{"compound": "Pd in place of one Mo atom 1.1 Å below the Si-terminated tetragonal MoSi2(112) surface", "method": "rev-vdW-DF2", "remark": "metastable, as a structure with a displaced host atom lies lower", "Δz of Pd from the topmost clean-surface atoms (positive outward) [Å]": -1.30, "Pd displacement from the ideal lattice site [Å]": 0.16, "Pd–Si nearest-neighbour distance [Å]": 2.52, "q_Bader(Pd) [e]": -0.72, "maximum host-atom displacement [Å]": 0.33}
{"compound": "Pd_Sc defect 4.9 Å beneath the Al/Sc-terminated (111) surface of Al3Sc", "method": "rev-vdW-DF2", "Δz of Pd from the topmost clean-surface atoms (positive outward) [Å]": -4.53, "Pd displacement from the ideal lattice site [Å]": 0.62, "Pd–Al nearest-neighbour distance [Å]": 2.54, "q_Bader(Pd) [e]": -1.93, "maximum host-atom displacement [Å]": 0.12}